PBEsol+DMFT gives NbVBr6 [P-31m] a largest paramagnetic-state d-shell local moment at long times of 2.651 Bohr magnetons and a largest instantaneous d-shell magnetic moment of 2.861 Bohr magnetons.

r2SCAN+D3(BJ) predicts that Hf2ZrSnS8 [P1] (at 1.5 GPa) has a theoretical direct band gap of 1.033 eV.

DFT-LDA predicts that Rb₃FeO₄ [I4/mmm] has a net magnetic moment μ of 0.60 Bohr magnetons per atom.

GGA-PBEsol predicts that GaCoF6 [R-3] (+0.75% uniaxial strain along [0001]) has a net magnetic moment μ of 0.50 Bohr magnetons per atom.

SCAN predicts that SrPdO3 [P63/mmc] has a theoretical band gap Eg of 1.75 eV.

HSE06 hybrid DFT gives Pt2CoAl2 [I4/mmm] a net magnetic moment μ of 0.49 Bohr magnetons per atom.

optB88-vdW predicts that delta-tantalum(III) nitride (at 7.5 GPa) has a D(E) averaged from about 0.2 eV below to about 0.2 eV above EF of 0.415 states/eV per atom and an average Fermi velocity of 9.816 10⁵ m/s.

r2SCAN meta-GGA predicts that Al₃B₂As₅ [Imm2] has an atomic volume of 19.0 A^3/atom.

HSE06+D3(BJ) gives HfTaS2Se2 [C2/m] (-2.25% biaxial strain in the (100) plane, other dimensions held) a theoretical band gap Eg of 0.00 eV.

GGA-PBEsol predicts that LaYCo [Immm] has a D(E) averaged from about 0.2 eV below to about 0.2 eV above EF of 0.948 states/eV per atom.

rev-vdW-DF2 predicts that tetrafluorogermane [I-43m] (at 2 GPa) has a theoretical direct band gap of 5.264 eV.

SevenNet-0+D3(BJ) (machine-learned potential) gives BeCdSnO₄ [I-4] an atomic volume of 13.6 A^3/atom.